Computed values

Task: estimate the rev-vdW-DF2 result for interstitial O in the subsurface of Si-terminated ZrSi<sub>2</sub>(021) (axes c < a < b, the most weakly bound atom of an adsorbed layer of 9.8 O atoms/nm² (6 per cell), with the others left on the surface, most stable site 2.58 to 5.16 Å deep).
Answer: lowest of the three O normal-mode frequencies in a rigid host 219 1/cm, O vibrational frequency (second highest of three modes, frozen lattice) 455 1/cm and O vibrational frequency (highest of three modes, frozen lattice) 709 1/cm

Q: What does r2SCAN give for an additional O atom in a-Ni<sub>60</sub>Nb<sub>40</sub> (in one cell, at the highest saddle of the easiest endless path, with nearby atoms Nb 1.96, Ni 1.97, Nb 2.01, Ni 2.09, Nb 2.19 Å away) (remark: a learned potential made the glass; no mode is imaginary here, as the unstable one also moves the host)?
A: The lowest of the three normal-mode frequencies of oxygen in a rigid host is 20 1/cm, the second-highest of the three vibrational frequencies of O in the frozen host is 328 1/cm and the O vibrational frequency (frozen host, highest of three modes) is 678 1/cm.

Task: estimate the rev-vdW-DF2 result for interstitial O beneath the N-terminated (10-11) surface of ε-TaN (O areal density 1.2 nm⁻², energetically preferred site in the top 2.15 Å of the solid) (remark: metastable, as a structure with a displaced host atom lies lower).
Answer: lowest of the three O normal-mode frequencies in a rigid host 432 1/cm, O vibrational frequency (second highest of three modes, frozen lattice) 655 1/cm and O vibrational frequency (highest of three modes, frozen lattice) 727 1/cm

Task: estimate the rev-vdW-DF2 result for the transition state for diffusion of O into the Si/Ti-terminated C54-TiSi2(131) surface (axes a < b < c, 1.4 O atoms/nm², between its most stable site up to 2.15 Å deep and that 2.15 to 4.3 Å deep).
Answer: lower of the two O vibrational frequencies perpendicular to the path (host atoms fixed) 435 1/cm and O local vibrational mode (LVM) frequency, higher of two normal to the migration path, host frozen 466 1/cm